Calculated properties

## monoclinic (P21/c) ZrO2 with Ge on 25% of the cation sites, stress-free, one quasi-random Zr24Ge8O64 cell
r2SCAN+rVV10 results
remark: the monoclinic phase is strongly distorted
density ρ: 5.848 g/cm3
effective frequency of the polar lattice vibrations: 311 1/cm

## β-Si3N4(0001) with 6.0 OH and 6.0 NH per nm², reaction O-H* + Ru(tmm)(CO)3 → O-Ru(CO)3(tmm·H)* (Ru(tmm)(CO)3 = tricarbonyl(trimethylenemethane)ruthenium) at a full inhibitor layer of bis(dimethylamino)dimethylsilane (bound by SiMe2(NMe2)2 + H* → SiC4H12N* + C2H7N; 2.0 per nm²), less one molecule per cell,, 1.50 nm² cell, gas at 10 Pa
transition-state theory on HSE06-D3(BJ)//r2SCAN+rVV10 results
remark: not checked against measurements; the slab has a lower form; with estimated vibrations
Arrhenius activation energy at 250 °C, relative to the adsorbed state: 1.42 eV
base-10 logarithm of the unimolecular rate constant from the adsorbed state in s⁻¹ at 250 °C: -1.3
log10 of the reverse rate constant in s⁻¹ at 250 °C: 2.8
base-10 logarithm of the per-site forward rate in s⁻¹ at 250 °C, assuming no reverse reaction: -8.1

## RuI adsorbed on the Ru (0001) facet
rev-vdW-DF2 results
remark: a pose with a barely broken bond is lower; some starts fell apart, so it may be short-lived
net Bader charge of the adsorbate: -0.20 e
work function shift on adsorption at 1 adsorbate per 1.02 nm²: -0.28 eV
ω_max of the adsorbate (harmonic): 205 1/cm

## GaN (P63mc) with Ge on 2.78% of the N sites (1.2×10²¹ cm⁻³), periodic array of neutral dopants, at the undoped r2SCAN lattice, no spin-orbit coupling
r²SCAN results
remark: not checked against measurements; the valence band edge is ill-defined
theoretical mean energy of the lowest majority-spin impurity band in the gap (above the valence band edge): 0.48 eV
theoretical bottom of the lowest majority-spin impurity band in the gap (above the valence band edge): 0.25 eV
theoretical top of the lowest majority-spin impurity band in the gap (above the valence band edge): 0.67 eV
occupancy f of the lowest majority-spin impurity band (IB) in the gap: 100 %
share on Ge of the lowest majority-spin impurity band in the gap: 30 %
share on Ge's neighbors of the lowest majority-spin impurity band in the gap: 26 %

## PH3 on the bare GaN(10-10) surface, non-dissociative adsorption, θ = 1.01 nm⁻²
r2SCAN+rVV10 results
shortest P_ads–Ga_surf bond distance: 2.49 Å
maximum change in P–H bond length upon adsorption: -0.015 Å

## the reaction TiBr4(g) + Si2Cl6(g) + 5 H2(g) → TiSi2(s) + 4 HBr(g) + 6 HCl(g)
CCSD(T) with measured sublimation enthalpies and rev-vdW-DF2's formation energy of the solid results
reaction enthalpy ΔH at T = 298 K: 6.71 eV

## amorphous Si4O5N2, reaction Si-O + H2O → Si-OH + H-O of one molecule with one Si-O bond, at one 1.62 Å bond picked as typical, with the attacked Si bonded to 3 O and 1 N, and the leaving O to 2 Si at an angle of 124° to the bond
r2SCAN on r2SCAN+rVV10 geometries results
remark: barely checked against measurements; a learned potential made the glass; probably about 0.2 eV too low, to judge by coupled cluster on molecules; the attacked bond doesn't fully break; a higher saddle may lie on the way
energy of the activated complex relative to the free gas and the bare glass: 1.54 eV
reaction barrier measured from the molecule's most stable state beside the bond: 1.88 eV

## pristine NiAl(110), C atom (in C2H6In; bonded to 3 H and In; one of 2 alike) of reacted InMe3 (split into C2H6In (on Al and Ni) and CH3 (on Al and Ni)), at a coverage of 1.08/nm²
r2SCAN ΔSCF on r2SCAN+rVV10 geometries results
remark: its lab check passed, but had no case like this; other products may be lower
C 1s core-electron binding energy (CEBE) from EF on a scale anchored to one measured line: 283.13 eV